1. TiN(111) surface with every next-layer N site occupied by NH, reaction N-H* + AlCl3 → N-AlCl2* + HCl (first ligand exchange), 0.93 nm² cell: r²SCAN+rVV10 zero-point correction to the activation barrier (from the adsorbed state) -0.12 eV, zero-point correction to the transition-state energy (relative to the separated reactants) -0.08 eV, zero-point correction to the adsorption energy before reaction 0.04 eV, zero-point correction to the reaction energy (from the separated reactants to the separated products) -0.09 eV
2. Si0.5Ge0.5(100)-(2×1):Cl (one Cl per dimer atom), etch step (*Si)2GeCl2 → the surface without it + GeCl2(g) (GeCl2 leaving; once the site has reacted with 1 HCl), at the Ge that starts bonded to Cl at 2.17, Cl at 2.19, Si at 2.41 and Si at 2.43 Å, whose 2.43 Å bond breaks, whose 2.41 Å bond breaks, 1.22 nm² cell: r²SCAN+rVV10 (remark: includes the strain of a crowded layer; one random arrangement of the alloy) zero-point correction to the activation barrier -0.05 eV, zero-point correction to the reaction energy (to the separated products) -0.08 eV
3. α-cristobalite SiO2(101) with 4.9 single silanols per nm², reaction O-AlMe2* + AcOH → O-AlMe(OAc)* + CH4 (co-reactant's ligand exchange; following O-H* + AlMe3 → O-AlMe2* + CH4; the grafted Al is bonded to one O and one OH of the surface), 1.63 nm² cell: r²SCAN+rVV10 zero-point correction to the activation barrier (from the adsorbed state) -0.11 eV, zero-point correction to the transition-state energy (relative to the separated reactants) -0.09 eV, zero-point correction to the reaction energy (from the separated reactants to the separated products) -0.05 eV
4. otherwise hydrogen-terminated Si(110) surface, reaction Si(SiH3)4(g) → Si(SiH3)3* + SiH3* (dissociative adsorption) at two bonded surface atoms (bare Si and bare Si), 1.25 nm² cell: r²SCAN+rVV10 zero-point correction to the activation barrier (from the adsorbed state) -0.04 eV, zero-point correction to the transition-state energy (relative to the separated reactants) -0.04 eV, zero-point correction to the adsorption energy before reaction 0.00 eV, zero-point correction to the reaction energy (from the separated reactants to the product) 0.04 eV
5. bare Ag(111), reaction CoCp(CO)2 → Co(C5H5)(CO)* + CO* (dissociative adsorption), 1.15 nm² cell: r²SCAN+rVV10 zero-point correction to the activation barrier (from the adsorbed state) -0.09 eV, zero-point correction to the transition-state energy (relative to the separated reactants) -0.09 eV, zero-point correction to the adsorption energy before reaction 0.00 eV, zero-point correction to the reaction energy (from the separated reactants to the product) -0.09 eV
6. bare GaAs(110), reaction CCl4(g) → CCl3* + Cl* (dissociative adsorption; CCl3 goes to the As atom and Cl to the Ga atom) at two bonded surface atoms (bare Ga and bare As), 1.35 nm² cell: r²SCAN+rVV10 zero-point correction to the activation barrier (from the adsorbed state) -0.03 eV, zero-point correction to the transition-state energy (relative to the separated reactants) -0.02 eV, zero-point correction to the adsorption energy before reaction 0.01 eV, zero-point correction to the reaction energy (from the separated reactants to the product) 0.01 eV
7. adsorbate-free GaSb(110), etch step (*F)2GaF2 → the surface without it + GaF3(g) (GaF3 leaving; once the site has reacted with 3 F2), 1.58 nm² cell: r²SCAN+rVV10 (remark: other bonds change too; the saddle covers only part of the step) zero-point correction to the activation barrier -0.01 eV
8. bare Ni(111) surface, etch step HF(g) → F (on 3 Ni) + H (on 3 Ni) (HF breaking its H-F bond), 0.83 nm² cell: r²SCAN+rVV10 zero-point correction to the activation barrier (from the adsorbed state) -0.16 eV, zero-point correction to the transition-state energy (relative to the separated reactants) -0.13 eV, zero-point correction to the adsorption energy before reaction 0.03 eV, zero-point correction to the reaction energy (from the separated reactants to the product) -0.02 eV
9. otherwise adsorbate-free Ge(001)-(2×1), reaction PH* → P* + H* (decomposition of an adsorbed fragment; the group's H moves to a surface Ge atom that is two bonds from its site) bridging the two atoms of one dimer (Ge and Ge), 2.56 nm² cell: r²SCAN+rVV10 (remark: other bonds change too; the surface rearranged as it relaxed) zero-point correction to the activation barrier -0.09 eV, zero-point correction to the reaction energy -0.02 eV